tetragonal Ti2Co intermetallic (I4/mmm), uniaxial strain ε = +1.2% along [110] | r²SCAN-L | density of states within about 0.2 eV of the Fermi level: 0.787 states/eV per atom | mean Fermi velocity: 3.309 10⁵ m/s | spin polarisation near the Fermi level: -1.91 % | largest spin moment on one atom: 0.802 μB
rhombohedral WMo2Co intermetallic (R-3m) | AM05 | density of states within about 0.2 eV of the Fermi level: 1.017 states/eV per atom | mean Fermi velocity: 4.076 10⁵ m/s | spin polarisation near the Fermi level: -14.01 % | largest spin moment on one atom: 0.992 μB